| compound | symmetry | theory | density of states within about 0.4 eV of the Fermi level [states/eV per atom] |
|---|---|---|---|
| hexagonal Sr$_{3}$PtIn$_{3}$Sn$_{2}$ | P$\bar{6}$2m, hexagonal | r2SCAN-L | 0.447 |